Simulation summary

Compound, Case, Theory, Remark, Minimum energy thermochemically required for the reaction at 0 K [eV]
gas-phase dissociative electron attachment e⁻ + SiF2(OiPr) → SiF2 + OiPr⁻, -, r2SCAN-D4//ωB97X-D3(BJ), not checked against measurements, 1.40
gas-phase dissociative ionization e⁻ + HfCp → Hf⁺ + Cp + 2 e⁻, -, B2GP-PLYP-D3(BJ)//ωB97X-D3(BJ), not checked against measurements; spin-contaminated; an atom's spin-orbit lowering may be too small, 10.81
gas-phase dissociative electron attachment e⁻ + CF2CFCF2 → CF2=C=CF2 + F⁻, parent molecule: pentafluoroallyl radical, ωB97M-V//ωB97X-D3(BJ), not checked against measurements, -0.60
gas-phase dissociative ionization e⁻ + BMe2(NCO) → BMe2⁺ + NCO + 2 e⁻, -, PBE0-D3(BJ)//ωB97X-D3(BJ), not checked against measurements, 11.86
dissociation of an isolated GaOI molecule into GaO and I⁻ upon capture of a free electron, -, PBE0-D3(BJ)//ωB97X-D3(BJ), not checked against measurements, -0.44
gas-phase dissociative ionization e⁻ + TiCl3(NHMe) → TiCl2(NHMe) + Cl⁺ + 2 e⁻, -, ωB97M-V//ωB97X-D3(BJ), not checked against measurements, 16.88
gas-phase dissociative electron attachment e⁻ + Fe(iPr-amd) → Fe + iPr-amd⁻, "iPr-amd: N,N'-diisopropylacetamidinato", ωB97M-V//ωB97X-D3(BJ), not checked against measurements; a ground state's spin is unsure, 0.74
the gas-phase ion-pair formation e⁻ + SiH2(nBu) → SiH(nBu)⁺ + H⁻ + e⁻, -, B2GP-PLYP-D3(BJ)//ωB97X-D3(BJ), not checked against measurements, 9.81
the gas-phase ion-pair formation e⁻ + GeH2(SMe2) → GeH2⁻ + Me2S⁺ + e⁻, -, r2SCAN-D4//ωB97X-D3(BJ), not checked against measurements, 8.24
gas-phase dissociative electron attachment e⁻ + BCl3(SMe2) → BCl2(SMe2) + Cl⁻, -, r2SCAN-D4//ωB97X-D3(BJ), not checked against measurements, 0.96
reaction RhF(CO)3(g) + e⁻ → Rh(CO)3⁻(g) + F(g), -, B2GP-PLYP-D3(BJ)//ωB97X-D3(BJ), not checked against measurements, 1.49
dissociation of an isolated TeO2Br2 molecule into TeO2Br and Br⁻ upon capture of a free electron, -, CCSD(T)//ωB97X-D3(BJ), not checked against measurements, -1.49
gas-phase dissociative electron attachment e⁻ + P(tBu) → P⁻ + tBu, -, CCSD(T)//ωB97X-D3(BJ), not checked against measurements, 1.69
ionizing collision of an electron with a free SbO2 molecule producing SbO + O⁺ + 2e, -, r2SCAN-D4//ωB97X-D3(BJ), not checked against measurements, 16.96
the gas-phase dissociative electron attachment e⁻ + GeCl2(NH2)2 → GeCl2(NH2) + NH2⁻, -, r2SCAN-D4//ωB97X-D3(BJ), not checked against measurements, 2.80
CF3⁻ + Al(CF3) fragmentation channel in DEA to gaseous Al(CF3)2, -, ωB97M-V//ωB97X-D3(BJ), not checked against measurements, -0.31
the gas-phase ion-pair formation e⁻ + PMe2Ph → PMe2⁺ + Ph⁻ + e⁻, -, r2SCAN-D4//ωB97X-D3(BJ), not checked against measurements, 10.46
the gas-phase dissociative ionization e⁻ + ZrOCl → ZrCl + O⁺ + 2 e⁻, -, PBE0-D3(BJ)//ωB97X-D3(BJ), not checked against measurements; a ground state's spin is unsure, 21.46
electron-induced dipolar dissociation of gaseous Ge(NCO)4 into Ge(NCO)3⁺ and NCO⁻, -, PBE0-D3(BJ)//ωB97X-D3(BJ), not checked against measurements, 8.73
"e + RuCl2(CO) → CO + RuCl2+ + 2e (dissociative ionization, gas phase)", -, B2GP-PLYP-D3(BJ)//ωB97X-D3(BJ), not checked against measurements, 11.03
dissociation of an isolated AsFCl molecule into AsF and Cl⁻ upon capture of a free electron, -, B2GP-PLYP-D3(BJ)//ωB97X-D3(BJ), not checked against measurements, -0.27
capture of a free electron by vapor-phase SnF(NH2)2 with dissociation to SnF(NH2)⁻ + NH2, -, ωB97M-V//ωB97X-D3(BJ), not checked against measurements, 0.57
gas-phase dissociative electron attachment e⁻ + GaEt → Ga⁻ + C2H5, -, PBE0-D3(BJ)//ωB97X-D3(BJ), not checked against measurements; an atom's spin-orbit lowering may be too small, 1.99
electron-induced dipolar dissociation of gaseous AlH(OH)2 into AlH(OH)⁺ and OH⁻, -, CCSD(T)//ωB97X-D3(BJ), not checked against measurements, 10.86
the gas-phase ion-pair formation e⁻ + SnHEt → SnH⁻ + C2H5⁺ + e⁻, -, r2SCAN-D4//ωB97X-D3(BJ), not checked against measurements, 8.86
electron-attachment-induced dissociation of gaseous ZrBr into Br⁻ and a neutral zirconium atom, -, CCSD(T)//ωB97X-D3(BJ), not checked against measurements; a ground state's spin is unsure; an atom's spin-orbit lowering may be too small, 0.56
dissociation of an isolated CuBr2 molecule into CuBr and Br⁻ upon capture of a free electron, -, CCSD(T)//ωB97X-D3(BJ), not checked against measurements, -1.28
ionizing collision of an electron with a free OsO2Cl2 molecule producing OsO2Cl + Cl⁺ + 2e, -, B2GP-PLYP-D3(BJ)//ωB97X-D3(BJ), not checked against measurements, 15.46
gas-phase DI channel e⁻ + MoFCl → 2e⁻ + MoF⁺ + Cl, -, PBE0-D3(BJ)//ωB97X-D3(BJ), not checked against measurements, 12.08
gas-phase DI channel e⁻ + CH2CN → 2e⁻ + CHCN⁺ + H, parent molecule: cyanomethyl radical, ωB97M-V//ωB97X-D3(BJ), not checked against measurements, 15.01
electron-induced dipolar dissociation of gaseous SnH3(CF3) into SnH3⁺ and CF3⁻, -, B2GP-PLYP-D3(BJ)//ωB97X-D3(BJ), not checked against measurements, 8.71
gas-phase dissociative ionization e⁻ + Hf(SMe)4 → Hf(SMe)3⁺ (rearranged) + SMe + 2 e⁻, -, B2GP-PLYP-D3(BJ)//ωB97X-D3(BJ), not checked against measurements, 10.24